tetragonal Li₂ZnSnSe₄ (I4̄, tetragonal), -1% isotropic strain within the (001) plane by DFT (PBE) → lattice constant a 5.924 Å, lattice constant c 11.54 Å, density 4.213 g/cm³, mean distance to the nearest neighbour 2.512 Å, shortest distance from Sn to its first shell of neighbours 2.572 Å, longest distance from Sn to its first shell of neighbours 2.572 Å; vs measured: unstrained Li2ZnSnSe4 (monoclinic, Pc): density = 4.362 g/cm³ (calculated from X-ray cell)
monoclinic RuO₄ (ruthenium tetroxide) (C2/c, monoclinic), uniaxial strain ∥ [001]: +1.6% by r²SCAN+D3(BJ) → lattice constant a 9.132 Å, lattice constant b 4.299 Å, lattice constant c 8.404 Å, density 3.735 g/cm³, mean distance to the nearest neighbour 1.688 Å, shortest distance from O to its first shell of neighbours 1.688 Å; vs measured: unstrained RuO4 (monoclinic, C2/c): density = 3.29 g/cm³ (relative density)